| Formula | System | Theory | Remark | Result |
|---|---|---|---|---|
| Si(111) slab with every first-layer Si singly terminated by H | surface Si atom (bonded to 2 Si, and to F and N of the adsorbate; 0.5 Å above the adsorbate-free surface's top heavy atom) beside reacted NF3 (split into F2N (on Si) and F (on Si)), surface coverage 0.87 nm⁻² | r2SCAN ΔSCF on r2SCAN+rVV10 geometries | other products may be lower | Si 2p3/2 core ionization energy (relative to the vacuum level of the surface with no adsorbate, calibrated using one experimental peak) 105.73 eV; binding energy offset of the silicon 2p3/2 photoemission peak from the substrate's own peak 1.74 eV; initial-state term of ΔE_B(Si 2p3/2) relative to the substrate line 1.15 eV; final-state (screening) contribution to the Si 2p3/2 binding energy shift from the substrate line 0.59 eV |
| Ni at the coincidence interface of Cu(111) with Ta-terminated WC-type TaN(0001) | most stable site, one solute atom per 0.66 nm², matched at 4:3 surface cells, rotated by 30°, TaN strained by -0.6% and -0.6% | r2SCAN meta-GGA | an idealized interface, with no sites tried inside the TaN | distance from the Ni solute to the nearest Cu atom 2.34 angstrom; distance from the Ni solute to the nearest Ta atom 2.42 angstrom; Bader partial charge of the Ni impurity atom -0.32 e; Hirshfeld-projected local moment on the Ni impurity atom 0.00 μ_B; volume of the Voronoi polyhedron around the Ni solute 12.5 Å3 |